Computed values

Compound & Symmetry & System & Functional & Remark & Ordinary RH at 295 K (H ∥ a, low-field limit, negative if electron-like) [×10⁻¹⁰ m³/C] & Ordinary part of the weak-field Hall coefficient at 295 K for H//c (RH < 0 if electron-like) [×10⁻¹⁰ m³/C] & Ordinary ⟨RH⟩ (295 K, B → 0, orientation average) [×10⁻¹⁰ m³/C] \\
\hline
KSn2 & No. 194 & structure optimized with r2SCAN & r2SCAN + Boltzmann transport with a constant relaxation time & this method missed its lab check on Hall coefficients for a constant mean free path & 0.182 & -4.09 & -1.24 \\